First-principles data

| Formula | Space group | Case | Method | Volume [Å3/atom] |
|---|---|---|---|---|
| CuBiTeSe | Pmc2₁ | - | revPBE | 31.1 |
| BeGeCTe | I212121 | -0.8% uniaxial strain along [100] | DFT (PBEsol) | 16.6 |
| BaSr₂Ru₃O₉ | Cmmm | under biaxial strain of -1.5% in the (100) plane | DFT (PBE) | 12.5 |
| Re₄S₃Se₂Te₃ | P3m1 | - | PBE+D3(BJ) | 19.8 |